CuBiOTe (space group P4/nmm, #129), -1.5% axial strain in the [100] direction by HSEsol+SOC -> volume per atom 18.8 A^3/atom